Compound, Symmetry, System, experimental value, Theory, Remark, Result
zincblende GaN, -, -, "density = 6.095 g/cm³ (zincblende), a = 4.5 Å (zincblende, 298 K)", r2SCAN meta-GGA, -, calculated density 6.112 g/cc; average nearest-neighbor distance ⟨dNN⟩ 1.948 Å; a-axis lattice constant 4.498 Å; mean nearest-neighbour (NN) distance of gallium for a coordination number of 4 1.948 Å
AgGaSTe, P3m1, -, -, GGA-PBE, doubtful: it includes the strain energy of another functional's geometry, formation energy from the elements -0.1 eV per atom
InAlGaN₃, Pmm2, 2:2 superlattice, -, PBEsol+D3(BJ), doubtful: it includes the strain energy of another functional's geometry, formation energy from the elements -0.7 eV per atom
PbGeZn₂O₄, P4mm, 2:2 superlattice, -, rev-vdW-DF2, -, formation energy from the elements -1.1 eV per atom